3C-carborundum (No. 216), defect pair of substitutional O on the C site and substitutional B on the Si site (O_C–B_Si), 3C polytype, defect charge +1, C_3v-symmetric configuration
functional: RPBE at r²SCAN's lattice
mean B–C distance (defect B to 3 C neighbours): 1.632 Å
mean O–Si distance (defect O to 3 Si neighbours): 1.860 Å